First-principles data

Calculations on an O atom (bonded to 3 In and 1 Zn; 2.51 Å from the defect) at interstitial H (charge +1; as a hydroxyl; nearest metals In at 2.3 Å, In at 2.6 Å, Zn at 2.6 Å, In at 2.6 Å and In at 2.8 Å) in amorphous phase of In-Ga-Zn-O with 4:1:1 cation stoichiometry with LAK on r²SCAN geometries (remark: such values missed their lab check; a learned potential made the glass) yield an oxygen-17 quadrupolar coupling C_Q of 2.18 MHz.
With HSE06 on r²SCAN geometries, we obtain for an O atom (bonded to 3 Ga; 2.92 Å from the defect) at an O vacancy holding one H (charge +1; as H on metal; the missing O was bonded to 1 In and 2 Ga; nearest metals Ga at 1.8 Å, In at 2.1 Å, Ga at 2.8 Å, Ga at 3.2 Å and Ga at 3.2 Å) in amorphous phase of In-Ga-Zn-O with 1:3:2 cation stoichiometry (remark: such values missed their lab check; a learned potential made the glass) an oxygen-17 quadrupolar coupling C_Q of 5.27 MHz.
With HSE06 on r²SCAN geometries, we obtain for an O atom (bonded to 3 In; 2.68 Å from the defect) at interstitial H (charge -1; as H on metal; nearest metals Ga at 1.7 Å, In at 2.0 Å, In at 2.4 Å, In at 3.2 Å and Ga at 3.4 Å) in low-density a-InGaZnO<sub>4</sub> model with ρ = 4.75 g·cm⁻³ (remark: such values missed their lab check; a learned potential made the glass; usually not the lowest form at this charge) an oxygen-17 quadrupolar coupling C_Q of 3.85 MHz.
Calculations on an O atom (bonded to 2 In and 1 Ga; 3.05 Å from the defect) at an O vacancy (charge 0; the missing O was bonded to 2 In and 1 Ga; nearest metals In at 1.7 Å, In at 1.7 Å, Ga at 2.6 Å, Ga at 3.1 Å and Ga at 3.3 Å) in amorphous In-Ga oxide (In:Ga = 2:1) with HSE06 on r²SCAN geometries (remark: such values missed their lab check; a learned potential made the glass; it may ionize in a larger cell) yield an oxygen-17 quadrupolar coupling C_Q of 6.19 MHz.
With LAK on r²SCAN geometries, we obtain for an O atom (bonded to 2 Ga and 2 Zn; to 2 Ga and 1 Zn without the defect; 2.99 Å from the defect) at an O vacancy (charge 0; the missing O was bonded to 3 Ga; nearest metals Ga at 1.6 Å, Ga at 1.8 Å, Ga at 2.4 Å, Zn at 2.7 Å and Ga at 3.5 Å) in amorphous phase of In-Ga-Zn-O with 1:2:1 cation stoichiometry (remark: such values missed their lab check; a learned potential made the glass) an oxygen-17 quadrupolar coupling C_Q of -3.86 MHz.
Calculations on an O atom (bonded to 3 Ga; 3.63 Å from the defect) at interstitial H (charge -1; as a hydroxyl; nearest metals Ga at 2.2 Å, Ga at 2.7 Å, Ga at 3.0 Å, Ga at 3.2 Å and Ga at 3.3 Å) in amorphous Ga2O3 with HSE06 on r²SCAN geometries (remark: such values missed their lab check; a learned potential made the glass; metals trap two of the electrons, and in HSE06 such forms are almost never as stable as charge +1; includes a lasting rearrangement of the glass) yield an oxygen-17 quadrupolar coupling C_Q of 3.33 MHz.
Calculations on an O atom (bonded to 3 In and 1 Ga at 1.92 to 2.45 Å) in amorphous phase of In-Ga-Zn-O with 2:1:1 cation stoichiometry (defect-free, melt-quenched sample 3) with DFT (r2SCAN) (remark: such values missed their lab check; a learned potential made the glass) yield an oxygen-17 quadrupolar coupling C_Q of 1.86 MHz and an electric field gradient asymmetry parameter of 0.35.
Calculations on an O atom (bonded to 3 In and 1 Zn; 3.87 Å from the defect) at interstitial H (charge +1; as a hydroxyl; nearest metals Zn at 2.3 Å, Zn at 2.4 Å, Zn at 2.8 Å, In at 2.9 Å and Zn at 2.9 Å) in amorphous phase of In-Ga-Zn-O with 4:2:3 cation stoichiometry with LAK on r²SCAN geometries (remark: such values missed their lab check; a learned potential made the glass) yield an oxygen-17 quadrupolar coupling C_Q of -2.39 MHz.
Calculations on an O atom (bonded to 1 In and 3 Ga; 3.96 Å from the defect) at interstitial H (charge +1; as a hydroxyl; nearest metals Ga at 2.4 Å, Ga at 2.5 Å, In at 2.6 Å, In at 2.9 Å and In at 3.1 Å) in amorphous In-Ga oxide (In:Ga = 1:2) with DFT (r2SCAN) (remark: such values missed their lab check; a learned potential made the glass) yield an oxygen-17 quadrupolar coupling C_Q of 4.87 MHz and an electric field gradient asymmetry parameter of 0.07.
Calculations on an O atom (bonded to 2 In, 1 Ga and 1 Zn at 1.88 to 2.44 Å) in amorphous phase of In-Ga-Zn-O with 1:1:2 cation stoichiometry (defect-free, melt-quenched sample 5) with r²SCAN with semicore states (remark: such values missed their lab check; a learned potential made the glass) yield an oxygen-17 quadrupolar coupling C_Q of -3.19 MHz.
Calculations on an O atom (bonded to 1 In, 1 Ga and 1 Zn; 2.66 Å from the defect) at an O vacancy (charge +2; the missing O was bonded to 3 Ga; nearest metals Ga at 2.0 Å, Ga at 2.1 Å, Ga at 2.2 Å, Ga at 2.9 Å and Ga at 3.5 Å) in amorphous phase of In-Ga-Zn-O with 1:4:1 cation stoichiometry with DFT (r2SCAN) (remark: such values missed their lab check; a learned potential made the glass; includes a lasting rearrangement of the glass) yield an oxygen-17 quadrupolar coupling C_Q of -5.30 MHz and an electric field gradient asymmetry parameter of 0.71.
Calculations on an O atom (neighbours Ga at 1.82 Å (which has 4 O), In at 2.18 Å (6 O), In at 2.21 Å (6 O); 2.76 Å from the defect) at an O vacancy (charge 0; the missing O was bonded to 2 In and 1 Zn; nearest metals In at 1.4 Å, In at 2.1 Å, Zn at 2.2 Å, In at 3.2 Å and Zn at 3.3 Å) in amorphous phase of In-Ga-Zn-O with 5:1:3 cation stoichiometry with DFT (r2SCAN) (remark: such values missed their lab check; a learned potential made the glass) yield an oxygen-17 quadrupolar coupling C_Q of 3.58 MHz and an electric field gradient asymmetry parameter of 0.50.